Simulation summary

We ran rSCAN on a (100)-oriented surface of HfTiO4 in C2/m (15.1 Å film) and found that its VBM depth below vacuum is 6.3 eV. When a (110)-oriented surface of zinc blende SiC (9.3 Å film, hydrogen-capped) is calculated with optB88-vdW, the VBM depth below vacuum is 5.3 eV. We ran PBE+D3 on a (11-20)-oriented surface of Hg2SeTe in R3m (6.7 Å film) and found that its VBM depth below vacuum is 5.0 eV. When a (010)-oriented surface of In2GaAl2As5 in Cm (8.4 Å film) is calculated with DFT (PBEsol), the VBM depth below vacuum is 5.1 eV. We ran DFT (PBE) on a sheet of WSSe in P-3m1 (2 layers) and found that its VBM depth below vacuum is 4.5 eV. When the (100) surface of HfO2 in Pca21 (5.2 Å film) is calculated with DFT (PBE), the VBM depth below vacuum is 7.2 eV. When the (11-20) surface of PbSnSeTe in R3m (4.4 Å film) is calculated with HSE06@PBE, the VBM depth below vacuum is 4.9 eV. When a sheet of InGaSe2 in P3m1 (1 layer) is calculated with PBE+D3(BJ) (remark: doubtful), the VBM depth below vacuum is 5.8 eV. We ran revPBE on a sheet of In2GaAl3Te6 (remark: doubtful) and found that its VBM depth below vacuum is 5.1 eV. We ran DFT-LDA on a (11-20)-oriented surface of CdZnSeTe in R3m (10.5 Å film) and found that its VBM depth below vacuum is 5.4 eV. We ran HSE06@PBE on a (001)-oriented surface of tetragonal BaO2 (3.5 Å film) and found that its VBM depth below vacuum is 5.5 eV. We ran DFT (PBE) on a (11-20)-oriented surface of In2PSb in R3m (8.8 Å film) and found that its VBM depth below vacuum is 4.7 eV.